Computed values

Task: estimate the ωB97X-D3(BJ) result for the gas-phase ligand exchange Ni(acac)2 + Al(CH3)2Cl → Ni(acac)Cl + Al(acac)(CH3)2 (acac: acetylacetonate) (remark: a ground state's spin is unsure).
Answer: TS entropy for step 2 of 2 at 298 K and 1 bar relative to the separated reactants, triplet path -231.6 J/(mol K) and zero-point part of the transition-state enthalpy, triplet route, step 2 of 2, relative to infinitely separated reactants 8.1 kJ mol⁻¹

Q: What does rev-vdW-DF2 with HSE06 band edges give for K on Ti's site in rhombohedral BaTiO3 (with the pure elements as reservoirs) (remark: not checked against measurements)?
A: The ΔHf (EF = E_VBM + Eg/2) is 8.55 eV and the ground-state defect charge for EF − EV = Eg/2 is -3 e.

Q: What does rev-vdW-DF2 give for COOH adsorbed on (211)-oriented rhodium after prior adsorption of 1.7 C₅H₅ groups per nm² (lateral cell area: 1.78 nm²) (remark: this method missed its lab check on clean surfaces; the search may have missed a lower arrangement of the layer)?
A: The formation energy E_f with respect to gaseous H₂O, CH₄ and H₂ is 0.87 eV.

Task: estimate the DFT (r2SCAN) result for a vanadium-for-Si substitution neighboring the C self-interstitial in 4H-SiC (4H polytype, charge 0, Cs symmetry, local vibrational mode: the highest of 3, mainly a stretch of C-C).
Answer: harmonic frequency 1520 cm⁻¹, vibrational frequency in the harmonic approximation with the defect's C labelled as ¹³C rather than ¹²C 1486 cm⁻¹ and harmonic wavenumber for ¹²C → ¹³C substitution at a site 1.35 Å from the C atom of the defect 1497 cm⁻¹

Q: What does DFT (r2SCAN) give for an O atom (bonded to 1 Ga and 3 Zn; 3.29 Å from the defect) at interstitial H (charge +1; as a hydroxyl; nearest metals Zn at 2.3 Å, Ga at 2.6 Å, Ga at 2.7 Å, In at 2.9 Å and Zn at 2.9 Å) in a-In–Ga–Zn–O with cation ratio In:Ga:Zn = 1:1:4 (remark: not checked against measurements; a learned potential made the glass; without the cell's charged background, about 0.2 eV higher per unit of positive charge; with the core hole its sign may differ)?
A: The initial-state O 1s binding energy relative to the average for oxygen in the defect-free film is 0.41 eV and the change in the atom's initial-state O 1s binding energy on introducing the defect is 0.09 eV.

Task: estimate the r2SCAN ΔSCF on r2SCAN+rVV10 geometries result for an N atom (in C8H24N4Ta; bonded to 2 C and Ta; one of 4 alike) of the adsorbed product of the step O-H* + Ta(NMe2)5 → O-Ta(NMe2)4* + HNMe2 on hydroxylated β-Ga₂O₃(010) (5.8 terminal OH/nm², 5.8 bridging OH/nm²) (at a coverage of 0.73/nm²) (remark: not checked against measurements; the product may have lower forms).
Answer: N 1s core-level shift vs. N bonded to 2 C and Ta in gas-phase Ta(NMe2)5, averaged over 5 such atoms -0.68 eV, initial-state part of the N 1s shift relative to N bonded to 2 C and Ta in gaseous Ta(NMe2)5, a mean over 5 such atoms 0.15 eV and final-state (screening) part of the N 1s shift relative to N bonded to 2 C and Ta in gaseous Ta(NMe2)5, a mean over 5 such atoms -0.83 eV

Task: estimate the hybrid DFT (HSE06) result for regular Si–N bond, near-interface, Si₃N₄ on Al₀.₂₅Ga₀.₇₅N polar faces (1.1 Å into the amorphous Si3N4 from interface 2, the N face, (000-1), of Al0.25Ga0.75N against Si3N4, total charge 0, reaction: among the atoms of Si-N + a free H atom, a step that forms N-H) (remark: one path at one site in one model; an end point may not be fully relaxed; the start is hardly a minimum; not checked against measurements).
Answer: E_init relative to the isolated neutral site and a free H atom -0.17 eV

Task: estimate the LDA on r2SCAN+rVV10 geometries result for a freestanding (101)-oriented Hf₀.₅Zr₀.₅O₂ thin film 8 cation layers thick, cut from the ferroelectric orthorhombic Pca2_1 phase ([001] polar axis, Hf and Zr on alternating atomic planes, HCl adsorbed on both surfaces at 1 per 37 Å² each) (remark: not checked against measurements; includes the effect of the field from its faces' net charge; the bare film is only metastable; it may have no barrier to the lower form; only metastable).
Answer: average adsorption energy E_ads per HCl molecule, referenced to the clean slab (negative if favourable) -2.804 eV

Q: What does DFT (PBEsol) give for the band of the O-H stretch of weakly hydrogen-bonded OH bonded to Si (the lower in wavenumber of 2 such; 3 modes per cell) at the reacting site before the step O-H* + Hf(OiPr)4 → O-Hf(OiPr)3* + iPrOH on α-cristobalite SiO₂(101) surface with 4.9 single silanol groups per nm² (A_cell = 1.6 nm²)?
A: The average length of the bonds undergoing the stretching vibration is 0.985 angstrom.

Q: What does r2SCAN + Landauer transport give for Mn at the Σ9 (114)[1-10] symmetric tilt grain boundary in fcc Cu (substituting for Cu, 0.92 solute atoms per nm²) (remark: this method missed its lab check on pure metals' clean boundaries; a lower structure may exist; what a magnetic solute adds depends strongly on the functional; may not be converged)?
A: The spin-up resistance-area product is 0.237 fΩ m² and the spin-down RA product is 0.336 fΩ m².

Task: estimate the DFT (r2SCAN) result for Na migration by the interstitial mechanism in zinc-blende ZnSe [F-43m] (path: the lowest for long-range travel, charge +1) (remark: not checked against measurements).
Answer: migration barrier at a hydrostatic volumetric strain of -1.5% 0.973 eV, migration barrier at a hydrostatic volumetric strain of +1.5% 0.896 eV, Em at -2% biaxial (001) in-plane strain, most favourable orientation 0.970 eV, Em at +2% biaxial (001) in-plane strain, most favourable orientation 0.884 eV, diffusion barrier for the most favourable orientation under uniaxial [110] loading, strain -1% 0.921 eV and diffusion barrier for the most favourable orientation under uniaxial [110] loading, strain +1% 0.900 eV

Task: estimate the LAK on r2SCAN geometries result for a Zn atom (with a share of the trapped electrons; neighbours O at 1.95, 2.09 and 2.14 Å; H at 2.18 Å; nearest metal Ga at 2.47 Å; 2.08 Å from the defect) at an O vacancy holding one H (charge -1; as H on metal; the missing O was bonded to 2 Ga and 1 Zn; nearest metals Ga at 1.9 Å, Zn at 2.1 Å, Ga at 2.6 Å, Zn at 3.0 Å and Zn at 3.1 Å) in Ga-Zn-O in the amorphous phase (Ga:Zn at. ratio 1:1) (remark: such values missed their lab check; a learned potential made the glass; metals trap two of the electrons).
Answer: ⁶⁷Zn quadrupolar coupling constant C_Q 39.8 MHz and asymmetry parameter of the nuclear quadrupole interaction 0.68

Task: estimate the hybrid DFT (HSE06) result for a Mn-for-Ti substitution (Mn_Ti) in tetragonal SrTiO₃ [#140] (charge -1, spin 2, about C1 symmetry, nucleus: O with 1 Ti at 1.88 Å, 1 Mn at 1.98 Å and 4 Sr at 2.67 to 2.83 Å, 1.98 Å from the atom with the most spin) (remark: some of the distortion may be the host's own).
Answer: p-orbital spin population in the atom's PAW sphere 0.001 electrons

Task: estimate the RPBE on rescaled r2SCAN geometries result for (100) cleavage with Mn replacing Ti atoms at the fracture plane in TiN [#225] (1 Mn per 4 primitive 2D cells (2.79 nm⁻²), neutral cell, cleavage plane between layers 2.12 Å apart, both faces expose Ti and N) (remark: not checked against measurements).
Answer: change in work of separation per Mn solute atom vs. the undoped crystal, without surface relaxation -0.58 eV, critical stress σc for rigid cleavage, estimated at the r²SCAN peak-stress opening 24.3 GPa and relative change in peak traction compared with the pure crystal, estimated at the r2SCAN peak opening -9.8 %

Q: What does RPBE//r2SCAN+rVV10 give for the reaction Cr(CH3COO)2* + CH3COOH(g) → Cr(CH3COO)3* + H* (on O) at a top Cr atom (originally bonded to 5 O) on adsorbate-free Cr₂O₃(011̄2) (A = 1.32 nm² per surface cell) (remark: not checked against measurements; a state may be metastable; the last uptake includes an O atom's return to its site)?
A: The energy of reaction for ligand uptake is -1.26 eV.

Q: What does r2SCAN+rVV10 give for a shorted Hf₀.₅Zr₀.₅O₂ FeCAP (Pca21 phase, (001) orientation) with RuAl(110) on both sides (8 cation planes thick, ordered alloy, CsCl-type RuAl strained to fit the film, abrupt single-domain model, polarization counted from cubic fluorite, with 1/2 O removed for each outermost cation at its top interface, polarized toward the top interface, planes counted from the interface that the polarization points away from) (remark: not checked against measurements)?
A: The mean cation Bader charge q_Bader in cation plane 7 is 2.66 e and the mean cation Bader charge q_Bader in cation plane 8 is 2.19 e.

Task: estimate the r2SCAN on HSE06 geometries result for interstitial Ta in zinc-blende GaAs [F-43m] (charge +2, spin 3/2, about Td symmetry, nucleus: As with 4 Ga at 2.48 to 2.54 Å and 1 Ta at 2.84 Å, 2.84 Å from the atom with the most spin, mean of 6 alike).
Answer: quadrupole coupling constant e²qQ/h of ⁷⁵As -27.1 MHz and net spin within the atom's Voronoi cell 0.109 electrons

Task: estimate the r2SCAN + harmonic transition-state theory on rescaled RPBE geometries and vibrations result for P migration by the interstitial mechanism in Co [P63/mmc] (ferromagnetic, in the slowest direction, along [001]) (remark: not checked against measurements; this functional tends to overestimate metals' moments; most of the impurity would be trapped at vacancies, so a measured diffusivity would be lower).
Answer: log10 diffusivity (m²/s, T = 100 °C) -17.9, log10 diffusivity (m²/s, T = 400 °C) -12.8, log10 diffusivity (m²/s, T = 800 °C) -10.5, activation energy for diffusion from the Arrhenius slope at 400 °C 0.84 eV and log₁₀[D₀/(m² s⁻¹)] at 400 °C -6.5

Q: What does DFT (r2SCAN) give for an In atom (bonded to 5 O; to 6 O without the defect; 2.06 Å from the defect) at an O vacancy (charge +2; the missing O was bonded to 3 In; nearest metals In at 2.1 Å, In at 2.1 Å, In at 2.7 Å, Zn at 3.0 Å and In at 3.8 Å) in In-Zn-O in the amorphous phase (In:Zn at. ratio 5:1) (remark: such values missed their lab check, which had only other elements; a learned potential made the glass)?
A: The ¹¹⁵In NQCC (C_Q) is 237 MHz and the asymmetry parameter of the nuclear quadrupole interaction is 0.87.

Q: What does DFT (r2SCAN) give for the Ca–N complex (Ca_La–N_O) in rhombohedral LaAlO₃ (most stable configuration of each charge state) (remark: rough, as the host's stress is far from linear; depends on the cell's size; its two charges lie on unlike sites or axes; one charge would lose its carrier to a band; not checked against measurements)?
A: The pressure coefficient of the energy separation from the VBM up to the (+4/+3) level is -22 meV/GPa and the d[EC − ε(+4/+3)]/dP is 16 meV/GPa.

Q: What does HSE06 on r2SCAN+rVV10 geometries give for indium-doped GaN, hexagonal BN-like polymorph with planarity enforced, 8.33% cation-site doping (lattice-matched in plane to wurtzite (0001), biaxially strained by -3%, one SQS supercell (Ga₄₄In₄N₄₈)) (remark: not checked against measurements)?
A: The energy relative to the wurtzite film is 663.9 meV per formula unit.

Q: What does ωB97M-V/SMD//B3LYP-D4 with no outer waters give for C₃H₃N₂⁻ binding to [Ir(H₂O)₆]³⁺ in water (giving [Ir(C₃H₄N₂)(OH)(H₂O)₄]²⁺ + H₂O) (ligand, in any protonation state: pyrazole) (remark: this method missed its lab check; the method's mean absolute error on like measurements is 9.3 log units)?
A: The base-10 logarithm of the binding constant K at 25 °C is 33.8 and the standard free energy of reaction (ΔG°_r, 25 °C) is -192.8 kJ mol⁻¹.

Q: What does HISS + one-dimensional multiphonon theory with HSE06 coupling give for a Co-for-Hf substitution (Co_Hf) in HfSiO₄ [#141] (μ_tot(q = +1) = 6 μB, μ_tot(q = 0) = 5 μB) (remark: the same atoms are lower as another defect; the spin is unsure; from an extrapolated curve; near or past the s-wave limit, so it only shows fast capture; such values missed their lab check badly, and real capture can be far faster)?
A: The hole-capture cross section of the 0 charge state at room temperature, direct multiphonon process is 1.8e-14 cm².

Task: estimate the DFT (r2SCAN) result for an interstitial Ir atom (Irᵢ) in wurtzite GaN [#186] (charge +3, atom: Ga with 4 N at 1.81 to 2.10 Å and 1 Ir at 2.33 Å, 2.3 Å from the defect).
Answer: net Bader charge on Ga in the ground state 1.58 e and Bader charge difference Δq of Ga (defective minus pristine crystal) -0.03 e

Q: What does r2SCAN on HSE06 geometries give for a Fe-for-Ti substitution (Fe_Ti) in rutile TiO₂ (charge -1, spin 5/2, about D2h symmetry, nucleus: Ti with 6 O at 1.90 to 2.05 Å, 3.51 Å from the atom with the most spin, mean of 4 alike) (remark: hardly checked against measurements for such a metal; in a test radical the isotropic part was over 25% off the all-electron value)?
A: The A_iso(⁴⁷Ti) is -0.54 MHz and the dipolar hyperfine constant T for ⁴⁷Ti (A∥ = a_iso + 2T) is -0.15 MHz.

Task: estimate the binary-encounter-Bethe (BEB) theory on Hartree-Fock orbitals with an ωB97M-V threshold result for gaseous IrCp(vtms) (name: (cyclopentadienyl)(vinyltrimethylsilane)iridium) (remark: not checked against measurements).
Answer: σ_ion (total, electron impact, 50 eV) 32.6 Å², σ_ion (total, electron impact, 70 eV) 34.2 Å², σ_ion (total, electron impact, 100 eV) 33.1 Å², σ_ion (total, electron impact, 200 eV) 26.1 Å², σ_ion (total, electron impact, 500 eV) 15.2 Å² and σ_ion (total, electron impact, 1000 eV) 9.18 Å²

Q: What does r2SCAN-D4//ωB97X-D3(BJ) give for the gas-phase ligand exchange SiH3I + BH3 → SiH4 + BH2I (remark: not checked against measurements)?
A: The enthalpic barrier at 298 K from infinitely separated reactants along the singlet reaction path is 25.4 kJ mol⁻¹.

Q: What does hybrid DFT (HSE06) give for a Si vacancy close to the SiO₂/strained Si₀.₇₅Ge₀.₂₅(110) interface (in-plane lattice constant of Si) (8.5 Å deep in Si₀.₇₅Ge₀.₂₅ from interface 2, site coordinated by 1 Ge and 3 Si) (remark: one site in one model; a nearby site is lower; a lower state of another sort isn't counted; this method missed its lab check)?
A: The spacing of the (q/q−1) and (q+1/q) charge transition levels, U_eff = ε(q/q−1) − ε(q+1/q), at q = 0 is 0.79 eV and the spacing of the (q/q−1) and (q+1/q) charge transition levels, U_eff = ε(q/q−1) − ε(q+1/q), at q = -1 is 0.35 eV.

Task: estimate the r2SCAN-D4//ωB97X-D3(BJ) result for the gas-phase dissociation RhCp(NCMe) → Rh(NCMe) + Cp (NCMe: acetonitrile) (remark: not checked against measurements).
Answer: bond dissociation energy at 0 K 3.67 eV

Task: estimate the hybrid DFT (HSE06) result for the Al self-interstitial (Alᵢ) in wurtzite AlN (overall spin moment 1 μB when the defect charge is 0, 0 μB when it is -1, metastable arrangement when it is -1) (remark: such energies were too low in their lab check).
Answer: vertical defect-to-conduction-band transition energy, initial charge -1 1.19 eV and classical (Franck-Condon) emission energy for radiative hole capture at charge -1 4.41 eV

Task: estimate the transition-state theory on PBEsol with r2SCAN+rVV10's prefactor result for a single Nb atom adsorbed at an A-type, square-microfaceted step of Ag(111) (remark: the same calculation in r2SCAN+rVV10 missed its lab check on barriers; the adatom is metastable, as it's lower once it enters or rearranges the surface; only a scale, as the barrier is under 3 kT).
Answer: terrace hopping rate per path at 25 °C 2.5e+11 s⁻¹, terrace hopping rate per path at 100 °C 3.3e+11 s⁻¹, terrace hopping rate per path at 250 °C 4.5e+11 s⁻¹ and terrace hopping rate per path at 400 °C 5.4e+11 s⁻¹

Q: What does r2SCAN+rVV10 on rescaled rev-vdW-DF2 geometries give for inward diffusion of H at the Si/Ti-terminated Ti5Si3(0001) surface (the most weakly bound atom of an adsorbed layer of 10.4 H atoms/nm² (5 per cell), with the others left on the surface, from its most stable site up to 2.15 Å deep to that 2.15 to 4.3 Å deep) (remark: not checked against measurements; the slab may have a lower magnetic state)?
A: The overall activation barrier Ea (not ZPE-corrected) is 0.39 eV.